First-principles data

According to r2SCAN + Boltzmann transport with a constant mean free path, Ru2P (Pnma) (r2SCAN structure, axes b < a < c) (remark: this method missed its lab check; the bands' parts of the mean Hall coefficient nearly cancel, so unequal scattering could change even its sign) has an apparent carrier density from the size of the mean Hall coefficient at 295 K of 5.52 ×10²² cm⁻³ and a Hall mobility at 295 K per nm of mean free path of 0.541 cm²/(V s).
At the r2SCAN + SOC + Boltzmann transport with a constant mean free path level, tetragonal CsRu2As2 (I4/mmm) (cell and coordinates from the r²SCAN meta-GGA) (remark: the same calculation in r2SCAN missed its lab check; so anisotropic that a polycrystal's value can lie far from the mean) shows an apparent carrier density from the size of the mean Hall coefficient at 295 K of 1.33 ×10²² cm⁻³ and a Hall mobility at 295 K per nm of mean free path of 2.13 cm²/(V s).